Simulation summary

Q: What does r2SCAN+rVV10 give for O2 adsorbed on hydroxylated bixbyite In2O3(111), with 3.4 bridging OH per nm² (coverage 0.56 per nm², intact)?
A: The shortest non-bonded adsorbate O to surface In distance is 2.93 angstrom and the largest change in d(O–O) from the free to the adsorbed molecule is 0.003 angstrom.